DFT results

Compound & Symmetry & Case & Method & Remark & Result \\
\hline
Zn3MoN4 & Pm & - & DFT-PBEsol & - & calculated E_g 0.00 eV \\
ordered W0.5Mo0.5S2 & P-6m2, No. 187 & - & PBE+D3(BJ) & - & formation enthalpy -0.98 eV per atom \\
TiTaNi2Si4 & P2/m, No. 10 & - & DFT-PBEsol & doubtful: it includes the strain energy of another functional's geometry & formation enthalpy -0.49 eV per atom \\
Cs3Cr2F9 & P63/mmc, No. 194 & - & PBE+U & - & highest spin magnetic moment among all atomic sites 2.900 μB \\
Pt2NiCuAl4 & Amm2 & - & DFT-PBE & - & longest Pt–X distance (X = first-shell neighbor) 3.087 Å \\
MnSiP & Cmce, No. 64 & - & DFT-PBE & - & cell volume per atom 12.4 Å³/atom \\
PbMgS2 & R3m, No. 160 & constrained to the PbCdS2 lattice & DFT-PBE & - & conduction-band effective mass 0.81 mₑ \\
hcp magnesium metal & - & - & PBE+D3 & doubtful & mean magnitude of the group velocity on the Fermi surface 9.174 10⁵ m/s \\
lead zirconium oxide (PbZrO3) & I4/mcm, No. 140 & - & WC & - & hole eff. mass (directional harmonic avg.) 0.793 mₑ \\
WReP4 & Cm, No. 8 & - & DFT-r2SCAN & - & electronic DOS in a window of about ±0.2 eV centered on the Fermi energy 0.321 states/eV per atom \\
KLaHf2O6 & Amm2 & - & DFT-r2SCAN & - & cell volume per atom 13.9 Å³/atom \\
NaCrSe2 & R-3m & - & DFT-r2SCAN & - & calculated E_g 0.99 eV \\
LiNbNCl & P-6m2, No. 187 & (0001) biaxial strain, ε_∥ = +2.4%, ε_⊥ = 0 & PBE+D3(BJ) & - & electronic DOS in a window of about ±0.2 eV centered on the Fermi energy 0.557 states/eV per atom; strain-induced change in total energy 15.43 meV per atom; mean in-plane normal stress in the tension-positive convention 7.716 GPa \\
BaCaF2Cl2 & P4mm, No. 99 & under uniaxial strain of +1.6% in the [001] direction, other dimensions fixed & SevenNet-0 (machine-learned potential) & - & strain-induced change in total energy 0.928 meV per atom; uniaxial stress (tension positive) 0.856 GPa \\
ordered SnSe1.5Te0.5 & P-3m1, No. 164 & - & PBE+D3(BJ) & - & calculated E_g 0.00 eV \\
Sr3AlAs3 & Cmce & -1.5% uniaxial strain along [100] & DFT-PBE & - & hole eff. mass (directional harmonic avg.) 0.471 mₑ; strain-induced change in total energy 1.417 meV per atom; uniaxial stress (tension positive) -1.015 GPa \\
In5Bi3 & I4/mcm, No. 140 & under uniaxial strain of -3% in the [110] direction, other dimensions fixed & optB88-vdW & - & electronic DOS in a window of about ±0.4 eV centered on the Fermi energy 0.456 states/eV per atom \\
Bi2RuFeO6 & C2/m, No. 12 & P = 3 GPa & DFT-PBEsol & doubtful & cell volume per atom 11.8 Å³/atom \\
Hf2W5N7 & C2/m, No. 12 & - & DFT-r2SCAN & - & formation enthalpy -0.51 eV per atom \\
Li2BiSbS4 & Pmma, No. 51 & - & DFT-PBE & - & unit-cell parameter a 5.588 Å; b lattice parameter 5.375 Å; unit cell dimension c 11.22 Å; D_calc 4.661 g/cm3; average nearest-neighbor distance ⟨d_NN⟩ 2.688 Å; shortest Bi–X distance (X in the first shell) 2.688 Å \\
GaAl2P3 & P3m1, No. 156 & - & PBE+D3(BJ) & doubtful: it includes the strain energy of another functional's geometry & formation enthalpy -0.53 eV per atom \\
ordered Sn0.5Si0.5O2 & P2, No. 3 & P = 3 GPa & HSE06@PBE & - & calculated E_g 3.85 eV \\
In4Al2P3As3 & Pmm2, No. 25 & -3% (001) biaxial strain & HSE06@PBE & - & calculated E_g 1.41 eV \\
AgInNb2O7 & I-4m2, No. 119 & P = 2.5 GPa & DFT-PBE & - & cell volume per atom 14.4 Å³/atom \\